First-principles data

[HISS] MgNi4P2 (space group P42/mnm): N(E) within ~0.4 eV of EF = 0.355 states/eV per atom
[r²SCAN] Sc2Zn3In3 (space group Pmmm), scandium-site niobium (NbSc), 1 in 8: N(E) within ~0.4 eV of EF = 0.391 states/eV per atom
[r²SCAN] TiWMn4 (space group F-43m): N(E) within ~0.4 eV of EF = 1.325 states/eV per atom
[r2SCAN+rVV10] MnAgAl2 (space group P4/mmm): N(E) within ~0.4 eV of EF = 0.352 states/eV per atom, spin polarization near EF = -8.83 %, largest on-site spin moment = 3.082 Bohr magnetons